Cu2O, doped with 10^19.8 cm⁻³ Na, grown at 1100 °C with anion share 1 and 10^−2 bar of hydrogen, annealed at 650 °C was studied in HSE06 with PBEsol spin-orbit and vibrational shifts (remark: hydrogen from H2 or its compound with the anion, whichever gives it the lower chemical potential), where its acceptor energy level equals 0.145 eV. a cubic GaN crystal with 10^15.5 magnesium atoms per cubic centimeter, grown at 850 °C and anion share 1 in a hydrogen ambient of 10^0 bar and subsequently heat-treated at 850 °C was studied in VASP (PBEsol) (remark: hydrogen from H2 or its compound with the anion, whichever gives it the lower chemical potential), where its acceptor energy level equals 0.127 eV. Within HSE (33% exact exchange), Zn-doped CuGaSe2 (10^15 cm⁻³) grown at 950 °C with an anion share of 1 and a Cu share of 1 is found to have an acceptor energy level of 0.0408 eV.